| Compound | System | Functional | Remark | Result |
|---|---|---|---|---|
| melt-quenched amorphous InGaZnO4 (quench rate 270 K/ps) | Ga atom (neighbours O at 1.86, 1.92, 1.95, 2.01 and 2.10 Å; nearest metal Ga at 3.01 Å; 4.83 Å from the defect) at an O vacancy holding one H (charge 0; as H on metal; the missing O was bonded to 1 In, 1 Ga and 2 Zn; nearest metals Zn at 1.7 Å, In at 2.1 Å, Ga at 2.3 Å, Zn at 2.4 Å and In at 3.4 Å) | HSE06 on r²SCAN geometries | a learned potential made the glass; it may ionize in a larger cell; this form is never the stable one in HSE06 | s-like net spin within the atom's PAW radius 0.004 electrons; p contribution to the atom's net spin in its projector augmented-wave (PAW) sphere 0.002 electrons; atomic d spin population ρd within the PAW radius 0.001 electrons |
| In-Zn-O in the amorphous phase (In:Zn at. ratio 1:5) | O atom (neighbours Zn at 1.87 Å (which has 3 O), Zn at 1.93 Å (3 O), Zn at 2.00 Å (4 O); 3.11 Å from the defect) at an O vacancy (charge +1; the missing O was bonded to 4 Zn; nearest metals Zn at 1.9 Å, Zn at 1.9 Å, Zn at 2.0 Å, Zn at 2.1 Å and Zn at 3.5 Å) | HSE06 on r²SCAN geometries | a learned potential made the glass; it may ionize in a larger cell; this form is never the stable one in HSE06 | s-like net spin within the atom's PAW radius 0.007 electrons; p contribution to the atom's net spin in its projector augmented-wave (PAW) sphere 0.053 electrons |
| am-Ga2O3 | Ga atom (neighbours O at 1.82, 1.83 and 1.83 Å; nearest metal Ga at 2.61 Å; 4.83 Å from the defect) with the most spin in its sphere at an O vacancy holding one H (charge 0; as H on metal; the missing O was bonded to 3 Ga; nearest metals Ga at 1.7 Å, Ga at 1.8 Å, Ga at 2.4 Å, Ga at 3.0 Å and Ga at 3.2 Å) | DFT (r2SCAN) | a learned potential made the glass; this form is never the stable one in HSE06 | s-like net spin within the atom's PAW radius 0.058 electrons; p contribution to the atom's net spin in its projector augmented-wave (PAW) sphere 0.091 electrons; atomic d spin population ρd within the PAW radius 0.014 electrons |
| amorphous In-Ga-Zn-O (In:Ga:Zn = 3:1:2) | Ga atom (neighbours O at 1.81, 1.83, 1.86 and 1.94 Å; nearest metal In at 2.98 Å; 5.4 Å from the defect) at an O vacancy holding one H (charge 0; as H on metal; the missing O was bonded to 3 In; nearest metals In at 2.0 Å, In at 2.2 Å, In at 2.4 Å, Zn at 3.4 Å and Zn at 3.5 Å) | HSE06 on r²SCAN geometries | a learned potential made the glass; it may ionize in a larger cell; this form is never the stable one in HSE06 | s-like net spin within the atom's PAW radius 0.006 electrons; p contribution to the atom's net spin in its projector augmented-wave (PAW) sphere 0.004 electrons; atomic d spin population ρd within the PAW radius 0.001 electrons |
| Ga-Zn-O in the amorphous phase (Ga:Zn at. ratio 5:1) | Ga atom (neighbours O at 1.84, 1.87 and 1.92 Å; nearest metal Ga at 2.98 Å; 1.61 Å from the defect) with the most spin in its sphere at an O vacancy (charge +1; the missing O was bonded to 2 Ga and 1 Zn; nearest metals Ga at 1.6 Å, Zn at 2.0 Å, Ga at 2.5 Å, Ga at 2.8 Å and Ga at 3.2 Å) | HSE06 on r²SCAN geometries | a learned potential made the glass; this form is never the stable one in HSE06 | s-like net spin within the atom's PAW radius 0.154 electrons; p contribution to the atom's net spin in its projector augmented-wave (PAW) sphere 0.126 electrons; atomic d spin population ρd within the PAW radius 0.006 electrons |
| In-Ga-O in the amorphous phase (In:Ga at. ratio 1:2) | In atom (neighbours O at 2.05, 2.12, 2.18, 2.21, 2.30 and 2.55 Å; nearest metal Ga at 3.15 Å; 5.31 Å from the defect) at an O vacancy holding one H (charge 0; as H on metal; the missing O was bonded to 1 In and 3 Ga; nearest metals Ga at 2.1 Å, In at 2.1 Å, Ga at 2.3 Å, Ga at 2.4 Å and Ga at 3.3 Å) | LAK on r²SCAN geometries | a learned potential made the glass; this form is never the stable one in HSE06 | s-like net spin within the atom's PAW radius 0.001 electrons; p contribution to the atom's net spin in its projector augmented-wave (PAW) sphere 0.001 electrons; atomic d spin population ρd within the PAW radius 0.000 electrons |
| amorphous In-Zn oxide (In:Zn = 1:2) | In atom (neighbours O at 2.13, 2.14, 2.14, 2.21, 2.21 and 2.51 Å; nearest metal Zn at 3.14 Å; 4.32 Å from the defect) at interstitial H (charge 0; as H on metal; nearest metals Zn at 1.7 Å, Zn at 1.8 Å, Zn at 2.9 Å, In at 3.1 Å and Zn at 3.2 Å) | LAK on r²SCAN geometries | a learned potential made the glass; this form is never the stable one in HSE06 | s-like net spin within the atom's PAW radius -0.002 electrons; p contribution to the atom's net spin in its projector augmented-wave (PAW) sphere -0.002 electrons; atomic d spin population ρd within the PAW radius 0.000 electrons |
| amorphous In-Ga-Zn oxide (In:Ga:Zn = 2:3:1) | In atom (neighbours O at 2.07, 2.09, 2.14, 2.15 and 2.46 Å; nearest metal In at 3.27 Å; 4.1 Å from the defect) at an O vacancy holding one H (charge 0; as H on metal; the missing O was bonded to 2 Ga and 1 Zn; nearest metals Zn at 2.1 Å, In at 2.1 Å, In at 2.5 Å, Ga at 3.2 Å and Ga at 3.6 Å) | HSE06 on r²SCAN geometries | a learned potential made the glass; this form is never the stable one in HSE06 | s-like net spin within the atom's PAW radius 0.003 electrons; p contribution to the atom's net spin in its projector augmented-wave (PAW) sphere 0.000 electrons; atomic d spin population ρd within the PAW radius 0.000 electrons |